Simulation summary

| Formula | Case | Theory | Remark | Shortest bond length Al-N [Å] | Longest bond length Al-N [Å] | Bond length Al-Cl (to the adsorbate) [Å] |
|---|---|---|---|---|---|---|
| AlN(10-10) (clean surface) | surface Al atom (bonded to 3 N, and to Cl of the adsorbate; 0.1 Å below the adsorbate-free surface's top heavy atom) beside intact adsorbed Cl2, coverage 1.08 per nm² | r²SCAN+rVV10 | at best metastable, as a reacted form is lower | 1.83 | 1.84 | 2.24 |